Relaxed structures from a DFT study of Cd on Ga's site at the Ga core of the 30° Shockley partial in GaAs (F-43m)

They can include metastable forms and reference structures, such as a clean host or a free molecule. Learned potentials proposed many of the starting structures, and made any amorphous part.

The defect in the dipole's cell (As288CdGa287, charge -1), relaxed in r2SCAN:
576
Lattice="21.4436 -19.6645 0.9696 20.3312 19.6645 -0.8532 0 0 16.0337" pbc="T T T"
As 12.496 9.414 -0.367
Ga 28.722 10.225 -0.284
As 17.198 6.13 -0.185
As 24.153 6.119 -0.152
Ga 19.518 6.942 -0.152
Ga 26.46 6.933 -0.205
As 19.49 9.394 -0.164
As 26.427 9.386 -0.208
Ga 14.832 10.228 -0.235
Ga 21.805 10.207 -0.157
As 14.851 12.683 -0.209
Ga 17.264 3.682 -0.12
Ga 24.222 3.666 -0.099
As 21.806 12.661 -0.121
Ga 17.18 13.496 -0.132
Ga 24.114 13.477 -0.149
As 24.141 15.931 -0.073
Ga 22.027 0.396 0.042
As 17.242 15.95 -0.043
Ga 19.57 16.773 -0.018
As 12.97 -0.454 0.141
Ga 15.215 0.416 0.051
Ga 26.851 -2.864 0.226
As 31.497 -3.631 0.323
Ga 12.987 -2.915 0.288
Ga 10.729 -6.303 0.472
Ga 31.579 -6.071 0.465
As 10.758 -3.894 0.477
As 8.392 -7.006 0.598
Ga 6.101 -2.9 0.722
Cd 33.932 -2.804 0.848
As 6.141 -0.425 0.861
Ga 3.901 0.442 0.969
As 41.22 -0.426 1.104
Ga 38.923 0.4 1.169
As 4.219 2.885 1.206
As 34.191 -0.261 1.349
Ga 6.579 3.69 1.267
As 6.637 6.146 1.367
Ga 34.492 3.75 1.516
As 34.526 6.196 1.543
Ga 8.983 6.937 1.554
Ga 11.331 10.279 1.607
As 11.428 2.812 1.681
As 32.177 3.042 1.691
As 13.691 6.133 1.717
Ga 29.909 6.997 1.676
As 29.89 9.438 1.696
As 9.583 -0.619 1.765
Ga 13.744 3.679 1.795
Ga 27.686 3.673 1.849
As 27.624 6.132 1.791
Ga 16.021 6.948 1.803
As 16.003 9.4 1.782
As 22.963 9.387 1.842
Ga 18.326 10.216 1.838
Ga 25.272 10.2 1.805
As 25.264 12.652 1.836
As 18.435 2.855 1.908
As 25.386 2.852 1.909
Ga 20.748 3.669 1.918
As 20.682 6.121 1.86
Ga 22.995 6.934 1.852
As 18.34 12.671 1.873
Ga 20.658 13.488 1.894
As 23.22 -0.422 2.045
As 30.071 -0.404 1.951
Ga 25.524 0.397 2.005
As 20.712 15.944 1.978
Ga 23.025 16.773 1.959
As 16.278 -0.414 2.112
Ga 11.766 0.399 2.075
Ga 18.577 0.407 2.067
As 18.725 -16.792 2.216
Ga 21.034 -15.962 2.18
As 21.038 -3.686 2.187
Ga 16.408 -2.867 2.215
Ga 23.35 -2.873 2.187
As 21.104 -13.504 2.254
Ga 16.497 -12.664 2.317
Ga 23.422 -12.687 2.262
As 16.501 -10.214 2.338
As 23.445 -10.23 2.289
Ga 18.809 -9.403 2.292
Ga 25.77 -9.415 2.329
As 18.787 -6.951 2.273
As 25.761 -6.959 2.302
Ga 21.099 -6.138 2.255
As 14.115 -3.702 2.307
As 28.022 -3.677 2.285
Ga 30.347 -2.836 2.281
Ga 14.155 -6.156 2.353
Ga 28.088 -6.134 2.367
Ga 9.557 -3.008 2.408
Ga 32.191 0.702 2.37
As 30.452 -10.254 2.477
Ga 11.875 -9.438 2.47
As 11.86 -6.995 2.497
As 32.799 -6.913 2.511
Ga 7.234 -6.2 2.616
As 7.253 -3.755 2.671
Ga 7.494 0.417 2.747
Ga 35.156 -6.131 2.776
As 35.256 -3.707 2.911
Ga 37.559 -2.906 2.977
As 2.833 -0.425 2.978
Ga 0.546 0.417 3.04
As 37.791 -0.439 3.165
Ga 35.521 0.414 3.269
As 7.796 2.83 3.259
As 35.627 2.894 3.486
Ga 10.17 3.591 3.607
As 10.165 6.075 3.591
Ga 33.379 6.995 3.566
As 12.497 9.411 3.64
Ga 31.079 3.868 3.708
As 31.046 6.281 3.692
Ga 12.493 6.939 3.694
Ga 28.736 10.225 3.721
As 14.928 2.855 3.843
As 28.844 2.86 3.844
As 17.193 6.123 3.823
Ga 26.468 6.945 3.801
As 19.493 9.392 3.842
As 26.434 9.397 3.798
Ga 14.836 10.21 3.784
As 14.859 12.66 3.813
As 21.92 2.851 3.931
Ga 17.256 3.671 3.891
Ga 24.224 3.667 3.906
As 24.162 6.122 3.853
Ga 19.515 6.938 3.857
Ga 21.809 10.209 3.851
As 21.819 12.666 3.884
Ga 17.183 13.486 3.887
Ga 24.131 13.486 3.858
As 24.185 15.946 3.931
Ga 22.063 0.4 4.039
Ga 28.926 0.374 3.968
As 17.271 15.941 3.997
Ga 19.583 16.771 4.01
As 19.768 -0.419 4.061
As 26.633 -0.422 4.053
Ga 15.057 0.412 4.085
As 22.183 -16.784 4.177
Ga 24.509 -15.952 4.186
Ga 17.585 -15.949 4.241
As 17.575 -3.689 4.216
As 24.516 -3.693 4.219
Ga 19.877 -2.87 4.182
As 12.732 -0.433 4.197
As 17.644 -13.492 4.304
As 24.583 -13.497 4.269
Ga 19.951 -12.678 4.267
Ga 26.915 -12.682 4.33
As 19.965 -10.222 4.293
As 26.951 -10.221 4.347
Ga 22.28 -9.409 4.289
As 15.326 -6.96 4.342
As 22.262 -6.955 4.269
Ga 17.629 -6.14 4.279
Ga 24.583 -6.145 4.291
Ga 12.94 -2.882 4.299
Ga 26.832 -2.869 4.251
As 13.048 -10.234 4.442
Ga 15.348 -9.408 4.354
As 29.302 -6.927 4.397
As 31.676 -3.574 4.366
Ga 29.287 -9.399 4.452
Ga 10.67 -6.14 4.489
Ga 31.638 -6.052 4.479
As 10.637 -3.66 4.501
As 8.384 -6.991 4.605
Ga 6.17 -2.901 4.723
As 6.417 -0.437 4.819
Ga 34.082 -2.855 4.857
Ga 4.089 0.417 4.94
Ga 32.258 0.661 4.853
As 41.159 -0.426 5.138
Ga 38.868 0.411 5.207
As 4.248 2.874 5.203
As 34.38 -0.426 5.282
Ga 6.595 3.68 5.26
As 6.648 6.141 5.363
Ga 34.511 3.77 5.502
As 32.23 2.986 5.648
As 34.532 6.208 5.555
Ga 8.988 6.937 5.554
Ga 11.333 10.265 5.616
As 11.386 2.787 5.712
As 13.679 6.114 5.73
Ga 29.9 7.014 5.72
As 29.887 9.45 5.721
Ga 13.724 3.653 5.812
Ga 27.674 3.679 5.829
As 27.618 6.137 5.801
Ga 16.015 6.928 5.815
As 16.006 9.381 5.793
As 22.963 9.384 5.849
Ga 18.33 10.204 5.847
Ga 25.272 10.195 5.814
As 25.26 12.645 5.85
As 30.247 -0.35 5.944
As 18.441 2.853 5.912
As 25.376 2.854 5.919
Ga 20.752 3.669 5.924
As 20.685 6.12 5.866
Ga 22.997 6.932 5.856
As 18.351 12.659 5.881
Ga 20.668 13.483 5.899
Ga 18.595 0.406 6.037
Ga 25.488 0.4 6.042
As 20.737 15.939 5.985
Ga 23.045 16.779 5.958
As 16.302 -0.42 6.058
As 23.194 -0.423 6.072
As 18.719 -16.786 6.229
Ga 21.032 -15.956 6.193
As 21.033 -3.687 6.204
Ga 16.407 -2.872 6.208
Ga 23.343 -2.874 6.203
As 21.102 -13.499 6.264
Ga 16.503 -12.663 6.324
Ga 23.42 -12.676 6.272
As 23.45 -10.22 6.296
Ga 18.81 -9.403 6.304
Ga 25.777 -9.404 6.339
As 18.784 -6.951 6.288
As 25.776 -6.946 6.309
Ga 14.159 -6.16 6.347
Ga 21.096 -6.139 6.268
As 14.116 -3.707 6.284
As 28.078 -3.656 6.276
Ga 30.415 -2.787 6.289
Ga 11.625 0.387 6.272
As 16.502 -10.213 6.351
Ga 11.875 -9.441 6.446
As 11.863 -7 6.439
Ga 28.108 -6.117 6.373
As 30.453 -10.253 6.483
As 32.794 -6.926 6.532
Ga 7.229 -6.213 6.635
Ga 9.524 -3.006 6.626
As 7.228 -3.772 6.716
Ga 35.139 -6.145 6.771
As 35.184 -3.687 6.894
As 2.875 -0.417 6.919
Ga 7.351 0.438 6.948
Ga 37.534 -2.88 6.964
Ga 0.583 0.42 6.998
As 37.705 -0.417 7.208
As 9.516 -0.612 7.256
Ga 35.402 0.439 7.34
As 7.758 2.856 7.287
As 35.599 2.901 7.491
Ga 10.148 3.609 7.628
As 10.156 6.086 7.602
Ga 33.368 7 7.577
As 12.497 9.409 7.649
Ga 31.089 3.729 7.683
As 31.067 6.184 7.685
Ga 12.491 6.938 7.704
Ga 28.721 10.227 7.736
As 14.949 2.852 7.849
As 28.816 2.881 7.84
As 17.203 6.121 7.83
Ga 26.459 6.934 7.813
As 26.427 9.387 7.809
Ga 14.835 10.212 7.78
As 14.861 12.67 7.805
Ga 29.006 0.434 7.909
As 21.914 2.85 7.943
Ga 17.266 3.675 7.896
Ga 24.22 3.668 7.918
As 24.152 6.12 7.865
Ga 19.521 6.937 7.865
As 19.496 9.388 7.853
Ga 21.81 10.203 7.859
As 21.813 12.657 7.895
Ga 17.192 13.486 7.885
Ga 24.12 13.475 7.868
As 24.151 15.93 7.944
As 26.701 -0.411 8.029
As 17.261 15.942 7.975
Ga 19.589 16.775 8.001
As 19.723 -0.417 8.078
Ga 15.215 0.415 8.068
Ga 22.026 0.398 8.058
As 22.194 -16.784 8.177
Ga 24.521 -15.954 8.185
As 17.554 -3.685 8.226
As 24.54 -3.684 8.219
Ga 19.857 -2.868 8.191
Ga 26.865 -2.861 8.243
As 12.97 -0.455 8.158
Ga 17.578 -15.962 8.254
As 17.637 -13.502 8.315
As 24.588 -13.499 8.269
Ga 19.947 -12.683 8.277
Ga 26.922 -12.692 8.332
As 19.967 -10.226 8.302
Ga 22.283 -9.409 8.298
As 22.27 -6.954 8.276
Ga 17.615 -6.139 8.289
Ga 24.592 -6.139 8.296
Ga 12.986 -2.916 8.305
As 26.953 -10.228 8.353
Ga 15.335 -9.41 8.364
As 15.309 -6.957 8.353
As 29.297 -6.933 8.409
As 31.644 -3.583 8.395
As 13.025 -10.215 8.453
Ga 29.287 -9.405 8.461
Ga 10.728 -6.303 8.489
Ga 31.63 -6.063 8.5
As 10.757 -3.894 8.494
As 8.391 -7.004 8.616
Ga 6.108 -2.899 8.739
Ga 34.006 -2.812 8.875
As 6.142 -0.425 8.878
Ga 3.903 0.444 8.987
As 41.223 -0.424 9.121
Ga 38.928 0.406 9.186
As 4.221 2.886 9.223
As 34.166 -0.37 9.311
Ga 6.581 3.69 9.284
As 6.637 6.146 9.384
Ga 34.49 3.741 9.532
As 34.523 6.187 9.559
Ga 8.983 6.934 9.57
Ga 11.332 10.258 9.628
As 11.428 2.81 9.698
As 32.19 2.991 9.7
As 13.691 6.13 9.734
Ga 29.908 6.994 9.695
As 29.889 9.436 9.716
As 9.584 -0.62 9.783
Ga 13.744 3.676 9.811
As 27.622 6.132 9.809
Ga 16.024 6.935 9.816
As 16.011 9.385 9.79
Ga 25.272 10.2 9.823
As 18.435 2.854 9.927
As 25.383 2.853 9.925
Ga 20.748 3.668 9.936
Ga 27.682 3.674 9.866
As 20.683 6.12 9.879
Ga 22.995 6.933 9.87
As 22.964 9.386 9.861
Ga 18.332 10.209 9.852
As 18.348 12.664 9.889
As 25.266 12.652 9.855
Ga 20.665 13.484 9.909
As 30.043 -0.413 9.97
Ga 25.519 0.399 10.021
As 20.727 15.94 9.991
Ga 23.036 16.773 9.974
As 16.277 -0.415 10.129
As 23.216 -0.422 10.059
Ga 11.767 0.398 10.091
Ga 18.577 0.406 10.084
As 18.729 -16.792 10.233
Ga 21.039 -15.961 10.197
As 21.033 -3.688 10.2
Ga 16.406 -2.867 10.233
Ga 23.344 -2.874 10.196
As 21.104 -13.504 10.271
Ga 16.495 -12.673 10.334
Ga 23.423 -12.685 10.278
As 23.448 -10.229 10.305
Ga 18.807 -9.408 10.308
Ga 25.773 -9.414 10.346
As 18.784 -6.954 10.289
As 25.766 -6.958 10.317
Ga 21.096 -6.14 10.27
As 14.114 -3.702 10.324
As 28.049 -3.679 10.29
Ga 30.38 -2.829 10.331
As 16.498 -10.221 10.354
Ga 14.153 -6.156 10.37
Ga 28.094 -6.134 10.387
Ga 9.559 -3.007 10.427
Ga 32.172 0.647 10.404
As 30.451 -10.256 10.495
Ga 11.873 -9.436 10.488
As 11.859 -6.994 10.515
As 32.796 -6.933 10.543
Ga 7.234 -6.198 10.635
As 7.255 -3.754 10.69
Ga 35.143 -6.153 10.768
As 35.193 -3.696 10.839
Ga 7.494 0.416 10.765
Ga 37.55 -2.897 10.958
As 2.833 -0.425 10.995
Ga 0.545 0.417 11.059
As 37.787 -0.44 11.175
Ga 35.498 0.352 11.291
As 7.796 2.829 11.276
As 35.614 2.85 11.488
Ga 10.169 3.589 11.623
As 10.164 6.072 11.607
Ga 33.376 6.991 11.581
Ga 31.086 3.837 11.717
As 31.049 6.256 11.702
Ga 12.493 6.933 11.711
As 12.496 9.403 11.66
Ga 28.735 10.226 11.738
As 17.192 6.123 11.842
Ga 26.466 6.944 11.819
As 26.433 9.397 11.816
Ga 14.837 10.2 11.777
As 14.862 12.647 11.798
As 14.928 2.855 11.86
As 21.919 2.851 11.949
As 28.84 2.855 11.858
Ga 17.256 3.671 11.91
Ga 24.223 3.667 11.925
As 24.161 6.122 11.872
Ga 19.514 6.938 11.875
As 19.492 9.392 11.862
Ga 21.809 10.209 11.868
As 21.819 12.665 11.903
Ga 17.183 13.485 11.893
Ga 24.131 13.486 11.876
As 24.185 15.946 11.95
Ga 28.912 0.372 11.995
As 17.26 15.94 11.983
Ga 19.575 16.769 12.005
As 19.767 -0.42 12.078
As 26.621 -0.427 12.066
Ga 15.057 0.412 12.103
Ga 22.063 0.4 12.056
As 22.183 -16.785 12.194
Ga 24.51 -15.954 12.203
As 17.574 -3.69 12.232
As 24.507 -3.698 12.221
Ga 19.876 -2.871 12.198
Ga 26.819 -2.875 12.247
As 12.733 -0.433 12.215
Ga 17.574 -15.971 12.257
As 17.635 -13.509 12.321
As 24.582 -13.499 12.286
Ga 19.944 -12.688 12.284
Ga 26.914 -12.685 12.347
As 19.96 -10.23 12.309
Ga 22.276 -9.415 12.304
As 22.257 -6.961 12.283
Ga 24.578 -6.15 12.304
Ga 17.628 -6.142 12.295
Ga 12.94 -2.882 12.317
As 26.949 -10.224 12.364
Ga 15.346 -9.412 12.37
As 15.325 -6.963 12.358
As 29.297 -6.934 12.417
As 31.657 -3.583 12.407
As 13.046 -10.237 12.457
Ga 29.285 -9.405 12.473
Ga 10.67 -6.139 12.507
Ga 31.633 -6.064 12.511
As 10.638 -3.659 12.519
As 8.384 -6.99 12.623
Ga 6.171 -2.9 12.742
As 6.417 -0.437 12.836
Ga 34.066 -2.871 12.861
Ga 32.257 0.627 12.889
Ga 4.088 0.415 12.957
As 41.149 -0.428 13.151
Ga 38.854 0.404 13.239
As 4.247 2.872 13.221
As 34.379 -0.448 13.326
Ga 6.594 3.678 13.277
As 6.645 6.137 13.38
Ga 34.507 3.756 13.507
As 34.529 6.198 13.564
Ga 8.986 6.933 13.571
Ga 11.328 10.265 13.633
As 11.385 2.788 13.73
As 32.228 2.962 13.665
As 13.678 6.116 13.749
Ga 29.902 7.008 13.728
As 29.888 9.445 13.732
Ga 13.724 3.654 13.83
Ga 27.674 3.677 13.846
As 27.618 6.136 13.816
Ga 16.012 6.937 13.83
As 15.999 9.393 13.806
Ga 25.27 10.196 13.832
As 18.441 2.855 13.931
As 25.377 2.851 13.935
Ga 20.752 3.669 13.943
As 20.684 6.121 13.885
Ga 22.996 6.932 13.875
As 22.962 9.385 13.868
Ga 18.324 10.21 13.861
As 25.258 12.646 13.868
As 18.342 12.665 13.897
Ga 20.661 13.486 13.914
As 30.229 -0.373 13.957
As 20.72 15.942 13.994
Ga 23.033 16.779 13.971
As 16.303 -0.42 14.075
As 23.193 -0.425 14.089
Ga 18.595 0.407 14.056
Ga 25.486 0.396 14.062
As 18.715 -16.792 14.247
Ga 21.027 -15.961 14.209
As 21.033 -3.689 14.218
Ga 16.41 -2.872 14.225
Ga 23.344 -2.876 14.214
As 21.097 -13.504 14.281
Ga 16.5 -12.668 14.34
Ga 23.415 -12.681 14.288
As 23.443 -10.226 14.312
Ga 18.808 -9.406 14.32
As 18.783 -6.953 14.304
As 25.762 -6.957 14.323
Ga 21.095 -6.141 14.283
As 14.118 -3.707 14.302
As 28.02 -3.673 14.271
Ga 30.338 -2.82 14.31
Ga 11.625 0.388 14.289
As 16.5 -10.217 14.367
Ga 25.769 -9.413 14.355
Ga 14.159 -6.16 14.363
Ga 28.09 -6.132 14.389
As 30.45 -10.26 14.502
Ga 11.875 -9.442 14.461
As 11.864 -7.001 14.455
As 32.795 -6.933 14.553
Ga 9.523 -3.005 14.644
Ga 7.227 -6.212 14.653
As 7.227 -3.772 14.735
Ga 35.154 -6.161 14.753
As 35.215 -3.747 14.814
As 2.87 -0.418 14.934
Ga 37.515 -2.9 14.953
Ga 0.576 0.415 15.014
Ga 7.35 0.437 14.965
As 37.687 -0.428 15.23
As 9.516 -0.612 15.273
As 7.758 2.856 15.305
Ga 35.395 0.468 15.397
As 35.607 2.927 15.499
Ga 10.148 3.609 15.646
As 10.155 6.087 15.619
Ga 33.371 6.997 15.59
Ga 31.085 3.736 15.695
As 31.067 6.189 15.695
Ga 12.49 6.943 15.722
Ga 29.012 0.429 15.934
As 14.949 2.854 15.867
As 28.816 2.878 15.856
As 26.703 -0.413 16.047
As 21.915 2.849 15.96
As 19.724 -0.417 16.096
As 22.188 -16.788 16.194
Ga 24.514 -15.96 16.201
As 17.558 -3.685 16.243
As 24.53 -3.687 16.236
Ga 19.863 -2.868 16.208
Ga 17.582 -15.949 16.27
As 17.641 -13.492 16.332
As 24.581 -13.507 16.285
Ga 19.949 -12.679 16.295
Ga 26.913 -12.703 16.348
As 19.967 -10.223 16.319
Ga 22.282 -9.409 16.315
As 22.267 -6.955 16.293
Ga 17.617 -6.138 16.306
Ga 24.588 -6.141 16.314
As 26.938 -10.244 16.37
Ga 15.335 -9.409 16.379
As 15.31 -6.957 16.37
As 29.266 -6.967 16.423
As 13.026 -10.217 16.467
Ga 29.267 -9.426 16.478
